Calculated properties

formula & space group & case & measured & functional & remark & ω$_{max}$(Γ) [cm⁻¹] \\
\hline
Fe-Co-Ni compound FeCoNi$_6$ & P4/mmm & - & - & GGA-PBEsol & without LO-TO splitting & 288 \\
C$_6$H$_{13}$ClN$_2$ & Cmc2$_1$ & under 1 GPa & - & HSE06+D3(BJ) & without LO-TO splitting & 3201 \\
calcium platinum palladium phosphide (Ca$_2$Pt$_2$Pd$_2$P$_3$) & I$\bar{4}$m2 & - & - & PET-MAD-S 1.6 (machine-learned potential) & without LO-TO splitting & 387 \\
ZrRhAgSn & F-43m & - & - & MACE-MPA-0 (machine-learned potential) & without LO-TO splitting & 166 \\
tin fluoride (SnF$_4$) & C2/c & under 3 GPa & - & r2SCAN+D3(BJ) & without LO-TO splitting & 557 \\
Nb-W compound Nb$_5$W$_4$ & P$\bar{3}$m1 & - & - & PET-OMat-S (machine-learned potential) & without LO-TO splitting & 230 \\
As$_4$SeO$_7$ & P$\bar{1}$ & - & - & MACE-MPA-0+D3(BJ) (machine-learned potential) & without LO-TO splitting & 916 \\
titanium palladium silicide (TiPd$_5$Si) & P4/mmm & - & - & GGA-PBEsol & without LO-TO splitting & 369 \\
Nb-Mn-Co-Zn compound Nb$_3$Mn$_5$Co$_3$Zn & P3m1 & - & - & GGA-PBEsol & without LO-TO splitting & 368 \\
zinc chloride (ZnCl$_2$) & - & 2D sheet & - & GGA-PBEsol & without LO-TO splitting & 280 \\
BAl$_4$P$_4$As & I$\bar{4}$ & - & - & MACE-MPA-0 (machine-learned potential) & without LO-TO splitting & 460 \\
NaInAsH & P6$_3$mc & - & - & GGA-PBEsol & without LO-TO splitting & 1474 \\
potassium silver chromium oxide (KAgCrO$_4$) & I$\bar{4}$ & - & - & PET-MAD-S 1.6 (machine-learned potential) & doubtful: it relaxed to a cell whose proportions differ from the given one's by over 8%; without LO-TO splitting & 884 \\
BC8 Ge & - & - & Ge (diamond, Fd-3m): highest zone-centre phonon 300.7 cm⁻¹ (single crystal, 298 K, Raman scattering) & r²SCAN & without LO-TO splitting & 250 \\
lithium lanthanum telluride (LiLaTe$_2$) & R$\bar{3}$m & - & - & AM05 & without LO-TO splitting & 210 \\
zirconium aluminum oxide (Zr$_2$AlO) & P6$_3$/mmc & - & - & GGA-PBEsol & without LO-TO splitting & 471 \\
Np & P4/nmm & (001) in-plane biaxial strain of +1.2% & - & GGA-PBEsol & without LO-TO splitting & 138 \\
Cu-Au compound Cu$_7$Au$_2$ & P$\bar{3}$1m & - & - & GGA-PBEsol & without LO-TO splitting & 239 \\
LaHI$_2$ & R3m & - & - & rVV10 & without LO-TO splitting & 870 \\
Pt-Pd-Ni compound Pt$_2$PdNi$_3$ & P2/m & - & - & MACE-MPA-0 (machine-learned potential) & without LO-TO splitting & 236 \\
LaAu2Cu2 & I4/mmm & - & - & HSE & without LO-TO splitting & 164 \\
lithium lutetium nickel silicide (LiLuNiSi) & F$\bar{4}$3m & - & - & DFT-LDA & without LO-TO splitting & 434 \\
Co-Pt-Cu compound Co$_4$Pt$_5$Cu & P4/mmm & - & - & r²SCAN & without LO-TO splitting & 262 \\
InS & - & sheet & - & r²SCAN & without LO-TO splitting & 292 \\
cadmium mercury zinc telluride (CdHg$_2$ZnTe$_4$) & I$\bar{4}$ & - & - & Stillinger-Weber (force field) & without LO-TO splitting & 251 \\
Ag-Cu-Ni-In compound Ag$_3$Cu$_2$NiIn$_2$ & R3m & - & - & SevenNet-l3i5 (machine-learned potential) & without LO-TO splitting & 192 \\
InAsS2 & C2/m & - & - & PET-OMat-S (machine-learned potential) & without LO-TO splitting & 353 \\
GePBr & P6$_3$mc & under 3 GPa & - & CHGNet 0.3.0+D3(BJ) (machine-learned potential) & without LO-TO splitting & 295 \\
lithium titanium iridium silicide (LiTiIrSi) & F$\bar{4}$3m & - & - & GGA-PBEsol & without LO-TO splitting & 464 \\
CsKGe$_2$H$_6$ & Pm & - & - & PET-OMat-S (machine-learned potential) & without LO-TO splitting & 1714 \\
V-Ru compound V$_2$Ru & I4/mmm & - & - & PET-OMat-S (machine-learned potential) & without LO-TO splitting & 356 \\
In$_4$PAs$_2$Sb & I$\bar{4}$ & - & - & PET-OMAD-S (machine-learned potential) & without LO-TO splitting & 293 \\